DFT results

compound & symmetry & system & functional & remark & isotropic ¹⁷⁷Hf hyperfine coupling a [MHz] & axial ¹⁷⁷Hf hyperfine coupling b (A∥ = a + 2b) [MHz] \\
\hline
monoclinic HfO2 & P21/c & C on O's site next to Zr on Hf's site, charge +3, spin 1/2, on the O site with 3 Hf at a mean 2.08 Å, about C1 symmetry, nucleus: Hf with 6 O at 2.06 to 2.19 Å and 1 C at 2.31 Å, 2.31 Å from the atom with the most spin & PBEsol on HSE06 geometries & the isotropic part lacks core polarization & 13.4 & 10.3 \\